Calculated properties

Within BEEF-vdW, tetragonal Ti5MoCu2 (space group I4/mmm) is found to have a N(E) within ~0.2 eV of E_F of 1.356 states/eV per atom.

tetragonal CdSn4Te5(110) (space group I4) (13.9-Å-thick slab) was studied in MACE-MPA-0 (machine-learned potential), where its E_surf equals 0.2 J m⁻².

Within r²SCAN, a (10-10) slab of La3In2Ge (ca. 9 Å thick, in the ordered crystal's own setting, outermost In sites occupied by Al) is found to have a N(E) within ~0.2 eV of E_F of 0.787 states/eV per atom.

A two-dimensional (2D) nanosheet of TiMo4S8Se2 was studied in r²SCAN (remark: doubtful), where its conduction band minimum below the vacuum level equals 5.7 eV.

The (100) surface of PrRh2Si2 (space group I4/mmm) (6.1 Å film) was studied in SevenNet-l3i5 (machine-learned potential), where its E_surf equals 1.5 J m⁻².

tetragonal NiAg6Zn (space group P4/mmm) was studied in r²SCAN, where its density equals 10.01 g/cc, its nearest-neighbor distance averaged over all atoms equals 2.813 Å, its a-axis lattice constant equals 5.673 Å, its lattice parameter c equals 3.977 Å and its average distance between Ag and its 12 nearest neighbours equals 2.828 Å.

Within r²SCAN, Ga4Al3N5P2 (space group Cm) is found to have an a-axis lattice constant of 24.46 Å, a lattice parameter b of 3.344 Å and a lattice parameter c of 4.624 Å.

Within r2SCAN+D3(BJ)-ATM, a neutral Ca vacancy (next to 5 Ag, 6 Ca and 3 Rh) in rhombohedral Ca4RhAg3 (space group R-3m) (supercell of 32 atoms) is found to have a N(E) within ~0.4 eV of E_F of 0.427 states/eV per atom.

Within r²SCAN, Al at the Zn position in tetragonal Rb2ZnGeSe4 (space group I-42m) (site fraction 1/4) is found to have a substitution energy of 0.3 eV.

Cs at the Ba position in monoclinic BaGe6 (space group P21/m) (site fraction 1/4) was studied in r²SCAN, where its N(E) within ~0.4 eV of E_F equals 0.299 states/eV per atom.

A neutral Pt vacancy (site 2 of 5) in VPt12Au3 (space group P4/mmm) (32-atom cell, from the pure elements) was studied in r2SCAN+SOC (remark: doubtful: it includes the strain energy of another functional's geometry), where its energy of formation equals 0.7 eV.

monoclinic CaZrAsPO8 (space group Cm) was studied in r²SCAN, where its bulk modulus B_0 equals 65 GPa.

tetragonal Sr4Mg3Al(110) (space group P4/mmm) (8.6-Å-thick slab) was studied in r2SCAN+rVV10 (remark: doubtful), where its N(E) within ~0.2 eV of E_F equals 1.032 states/eV per atom.

Within PET-OMat-S (machine-learned potential), trigonal Ac2S2Te (space group P-3m1) is found to have an atomic volume of 34 Å^3/atom.

Within r2SCAN+SOC, a neutral Ge antisite on the Si site in tetragonal LaRu2GeSi (space group I4mm) (25-atom host supercell, chemical potentials taken from the elemental phases) (remark: doubtful: it includes the strain energy of another functional's geometry) is found to have an energy of formation of 0.5 eV.

Within SOGGA, As at the N position (next to 3 Sc and 3 Zr) in rhombohedral Sc3Zr5N8 (space group R-3m) (site fraction 1/16) is found to have a N(E) within ~0.4 eV of E_F of 0.277 states/eV per atom.

Within optB88-vdW, a neutral Si vacancy (site 3 of 3) in Sn2GeSi (space group Cm) (24-atom cell, from the pure elements) (remark: doubtful: it includes the strain energy of another functional's geometry) is found to have an energy of formation of 1.1 eV.

triclinic Sc4Ga2AlBN8 (space group P1) was studied in r²SCAN (remark: doubtful), where its directionally averaged hole effective mass (harmonic mean) equals 1.172 m0.

Within GGA-PBEsol, S at the Se position in orthorhombic Ca4SeTe3 (space group Cmmm) (site fraction 1/4) is found to have a substitution energy of -0.1 eV.

Within r²SCAN, Lu substituting for Sc (next to 2 In and 10 Sc) in Sc7In (space group Fm-3m) (1 in 28) is found to have an a-axis lattice constant of 9.201 Å, an avg. dopant–NN distance (12 neighbors) of 3.273 Å and a relative change in volume per atom of 0.540 %.

Within GGA-PBEsol, tetragonal YZrGe (space group P4/nmm) is found to have a bulk modulus B_0 of 89 GPa.

Within HSE, orthorhombic AgHgSI(010) (space group P212121) (11.3-Å-thick slab) is found to have a nearest-neighbor distance averaged over all atoms of 2.516 Å, a film thickness (nucleus to nucleus) of 10.01 Å and a closest atom–atom distance of 2.344 Å.

O at the F position (next to 8 F, 1 La, 1 Na and 2 Sr) in trigonal NaSrLaF6 (space group P3) (O doping level: 16.7%) was studied in GW (G0W0@HSE06), where its computed HOMO-LUMO energy gap ΔE_HL equals 5.888 eV.

Within optB88-vdW, orthorhombic LaAu2ZnGa (space group F222) (remark: doubtful: it relaxed to a cell whose proportions differ from the given one's by over 8%) is found to have an atomic volume of 21 Å^3/atom.